When Zr4FeRu3Co16 in P-43m is calculated with SOGGA11 (remark: doubtful: it includes the strain energy of another functional's geometry), the energy of mixing from ZrFeCo4 and ZrRuCo4 in the F-43m structure is 0.753 meV/atom.